Calculated properties

formula; space group; method; calculated E_gap [eV]
LiIn4AlSe8; P-42m; HSE; 1.9